Computed values

With HSE12, we obtain for the (11-20) surface of HfTi3C2N2 (R3m) (7.7 Å film) (remark: doubtful: it includes the strain energy of another functional's geometry) a surface formation energy of 3.33 J/m2.